Calculated properties

Q: What does HISS give for CsCl-type NiMn (ε_[111] = +1.5%, uniaxial) (remark: without LO-TO splitting)?
A: The ω_max(Γ) is 262 1/cm.

Q: What does HSE06 hybrid DFT give for ZrTaRh2 [P4/mmm] (remark: without LO-TO splitting)?
A: The ω_max(Γ) is 180 1/cm.